{"formula": "K2RbCl3", "sg": "I4/mmm", "case": "(110) face, 6.3 Å film", "xc": "HSE06@PBE", "conduction band minimum below the vacuum level [eV]": 1.04}
{"formula": "Nb2S3Se", "sg": "P3m1", "case": "neutral Se vacancy, 24-atom cell, from the pure elements", "xc": "PBE+D3(BJ)", "ΔEf [eV]": 2.17}
{"formula": "Ta3CN2", "sg": "Amm2", "xc": "PBE", "cell parameter a [Å]": 2.935, "b lattice parameter [Å]": 9.232, "lattice parameter c [Å]": 5.222, "density [g cm⁻³]": 13.68, "⟨dNN⟩ [Å]": 2.103, "shortest nearest-neighbor distance [Å]": 2.050}
{"formula": "Na3LiS4", "sg": "P-6m2", "case": "(11-20) face, 6.5 Å film", "xc": "PBEsol", "IP [eV]": 4.17}